Computed values

r²SCAN gives AgAu4Zn2Si (R-3m) a plasma frequency ω_p of 7.16 eV, an rms electron group velocity at E_F of 11.2 ×10⁵ m/s, a ρλ of 11.1 ×10⁻¹⁶ Ω m², a minimum unscreened plasma frequency of 6.69 eV, a highest plasma frequency ω_p in any direction of 7.39 eV and a ρλ along the most favorable axis of 10.5 ×10⁻¹⁶ Ω m².